Calculated properties

At the r²SCAN+rVV10 level, the (100) surface of CuHg2BS4 [I-4] (8.2 Å film) (remark: doubtful: a missing or small moment may come from starting with too little spin, or none) shows a work function of 5.48 eV.